{"formula": "non-crystalline Ga-Zn oxide of metal composition Ga:Zn = 5:1", "case": "Zn atom (bonded to 5 O at 1.92 to 2.27 Å), pristine, quenched model 7", "xc": "r2SCAN with semicore states", "remark": "such values missed their lab check; a learned potential made the glass; the sign means little, as η is near 1", "⁶⁷Zn quadrupolar coupling constant C_Q [MHz]": 16.7}
{"formula": "CoCl2···HCOOH precursor complex on the gas-phase protolysis pathway to Co(HCOO)Cl + HCl", "case": "spin-3/2 state", "xc": "ωB97M-V//ωB97X-D3(BJ)", "remark": "not checked against measurements", "relative enthalpy ΔH at 298 K (isolated reactants taken as zero) [kJ mol⁻¹]": -100.4}
{"formula": "hexagonal boron nitride", "case": "Al_B–N_B complex, at the measured lattice, charge 0, atom: N with 2 B at 1.40 to 1.41 Å and 1 Al at 1.75 Å, 1.7 Å from the defect", "xc": "r2SCAN ΔSCF", "remark": "such values missed their lab check", "binding-energy shift of the N 1s photoemission peak from its position in the defect-free material [eV]": -1.28, "initial-state N 1s binding-energy shift with respect to the pristine crystal [eV]": -1.26, "final-state term of the N 1s CLS (referenced to the defect-free bulk) [eV]": -0.02}
{"formula": "near-interfacial V_O defect with one H atom added, a-ZrO2 on a-Al2O3", "case": "5.2 Å from interface 1 on the amorphous Al2O3 side", "xc": "HISS", "remark": "one site in one model; a metastable level in HSE06; includes a wider rearrangement of the stack; its depth differs with its charge; the same calculation in HSE06 missed its lab check", "(0/-1) charge transition level above the a-ZrO2 VBM [eV]": 4.68}
{"formula": "Ir(111)-(2×2) with 0.25 ML of O in fcc sites", "case": "N atom (in C3H9AlN; bonded to 3 C and Al) of reacted AlH3(NMe3) (split into C3H11AlN (on Ir and O) and H (on Ir)), adsorbate coverage of 0.98 per nm²", "xc": "PBEsol ΔSCF on r2SCAN+rVV10 geometries", "remark": "its lab check passed, but had no case like this; other products may be lower; the hole is probably overscreened in this small cell", "EB(N 1s) (EF = 0, calibrated to one experimental line) [eV]": 401.69}
{"formula": "H-covered AlN(000-1)", "case": "reaction GeH4(g) + H* → GeH3* + H2(g) (exchange with a surface group; the molecule's Ge atom gives one of its own H atoms to the leaving group, and takes the surface's) at a surface N atom, H on three top atoms in four, 1.00 nm² cell", "xc": "RPBE//r2SCAN+rVV10", "remark": "not checked against measurements", "adsorption energy E_ads of the reactant (negative = exothermic) [eV]": 0.11, "energy of the separated products relative to the separated reactants [eV]": 0.49, "energy of the adsorbed products relative to the separated reactants, prior to desorption [eV]": 0.50, "E_des of the gas-phase product [eV]": 0.00}
{"formula": "germanium (100)-(2×1) surface with one SH group and one hydrogen atom per dimer and the groups lined up on one side of the row", "case": "band of the bend of SH bonded to Ge (the lower in wavenumber of 2 such; one mode per cell) at the reacting site before the step S-H* + HfCl4 → S-HfCl3* + HCl, computational cell 1.3 nm² in area", "xc": "rev-vdW-DF2", "remark": "not checked against measurements", "IR intensity per cell with the field normal to the surface [km/mol]": 0.1}
{"formula": "magnesia", "sg": "Fm-3m, #225", "case": "Mn_Mg, charge +2, spin 3/2, about Oh symmetry, nucleus: O with 6 Mg at 2.09 to 2.12 Å, 3.62 Å from the atom with the most spin, mean of 8 alike", "xc": "r2SCAN on HSE06 geometries", "¹⁷O NQCC [MHz]": -0.03, "spin-up minus spin-down electron count in the atom's Voronoi cell [electrons]": 0.002}
{"formula": "Ge at the (20-21)[1-210] symmetric tilt grain boundary in hcp Ru", "case": "one solute atom per 0.72 nm²", "xc": "RPBE", "remark": "the same calculation in r2SCAN missed its lab check", "impurity segregation energy from substitutional solution in bulk ruthenium, energetically most favourable site (negative if bound) [eV]": -0.59}
{"formula": "reaction Ni(iPr-amd)2(g) + 1/2 [AlCl3]2(g) + 1/2 H2(g) → NiAl(s) + 2 CH3CH(CH3)NC(CH3)NC(CH3)CH3(g) + 3 HCl(g)", "case": "iPr-amd: N,N'-diisopropylacetamidinate", "xc": "rev-vdW-DF2", "remark": "this method missed its lab check, putting depositions too far uphill", "electronic contribution to the reaction energy [eV]": 3.11, "Gibbs reaction energy at 200 °C, all gases at 1 bar each [eV]": 0.36, "Gibbs reaction energy at 300 °C, all gases at 1 bar each [eV]": -0.14, "Gibbs reaction energy at 400 °C, all gases at 1 bar each [eV]": -0.64}
{"formula": "SiF4 on fluorinated bixbyite In2O3(111) (3.4 bridging F/nm²)", "case": "molecular adsorption, coverage 0.56 nm⁻²", "xc": "r2SCAN+rVV10", "remark": "a bond of the surface opens", "surface deformation energy [eV]": 2.07, "deformation energy of the adsorbate [eV]": 3.78, "interaction energy of the strained adsorbate and surface in the distortion/interaction analysis [eV]": -7.02, "non-local van der Waals contribution to the adsorption energy [eV]": -0.35, "ΔE_ZPE on adsorption [eV]": 0.03, "top harmonic vibrational wavenumber of the adsorbate [cm-1]": 880}
{"formula": "protonolysis reaction In(OH)2Cl(g) + H2O(g) → In(OH)3(g) + HCl(g)", "xc": "collision-limit rate theory on PBE0-D3(BJ)//ωB97X-D3(BJ)", "remark": "the same calculation in ωB97M-V missed its lab check on rates; no saddle was found, and the real rate may be far lower", "log10 of an upper limit on the rate constant (cm³ molecule⁻¹ s⁻¹) at 100 °C in the high-pressure limit": -22.2, "log10 of an upper limit on the rate constant (cm³ molecule⁻¹ s⁻¹) at 200 °C in the high-pressure limit": -19.5, "log10 of an upper limit on the rate constant (cm³ molecule⁻¹ s⁻¹) at 300 °C in the high-pressure limit": -17.7, "log10 of an upper limit on the rate constant (cm³ molecule⁻¹ s⁻¹) at 400 °C in the high-pressure limit": -16.4}
{"formula": "clean In0.5Ga0.5As(110) slab", "case": "O atom (in O2; bonded to O, and to As of the surface) of reacted O3 (split into O2 (on As and Ga) and O (on As and Ga)), adsorbate coverage of 0.69 per nm²", "xc": "r2SCAN+rVV10", "remark": "the alloy is an ordered stand-in; other products may be lower", "O–O bond length [Å]": 1.47, "O(adsorbate)-As(surface) bond distance [Å]": 1.79, "vertical offset Δz from the highest non-H atom of the pre-adsorption surface [Å]": 0.7}
{"formula": "non-crystalline In-Zn oxide of metal composition In:Zn = 1:5", "case": "O atom (bonded to 2 In and 2 Zn at 1.99 to 2.17 Å), pristine, quenched model 4", "xc": "r2SCAN with semicore states", "remark": "such values missed their lab check; a learned potential made the glass", "¹⁷O C_Q [MHz]": 2.88}
{"formula": "Si(110) with adsorbed H covering the rest of the surface", "case": "band of the antisymmetric B-Cl stretch of Cl bonded to B (one mode per cell) at the reacting site after the step BCl3(g) → BCl2* + Cl* (at two bonded surface atoms (bare Si and bare Si)), computational cell 1.3 nm² in area", "xc": "r2SCAN+rVV10", "remark": "not checked against measurements; the product may have lower forms", "IR intensity per cell with the field normal to the surface [km/mol]": 1.2}
{"formula": "rearranged form of bare β-Ga2O3(010), then modified (O replaced by 2 Cl: 0.7 per nm²)", "case": "recoil ejection of Cl from the surface, one trajectory with 5.854 eV imparted along the outward normal to the topmost atom, Cl, held to the surface by 2 Cl-Ga bonds, 1.37 nm² surface cell at 0 K", "xc": "r2SCAN molecular dynamics", "E_kin,⊥ of the Cl atom at 98.21 fs [eV]": 1.06}